DFT results

Q: What does r2SCAN meta-GGA give for an O atom (bonded to 1 In, 1 Ga and 1 Zn; 1.69 Å from the defect) at interstitial H (charge +1; as a hydroxyl; nearest metals Zn at 2.4 Å, Ga at 2.5 Å, Ga at 2.5 Å, In at 2.6 Å and In at 3.0 Å) in low-density amorphous structure of InGaZnO<sub>4</sub> at 5.53 grams per cubic centimetre (remark: not checked against measurements; a learned potential made the glass; without the cell's charged background, about 0.2 eV higher per unit of positive charge; with the core hole its sign may differ)?
A: The initial-state oxygen 1s core-electron binding energy minus its mean value in the film without defects is 0.13 eV and the change in the atom's initial-state O 1s binding energy on introducing the defect is 0.28 eV.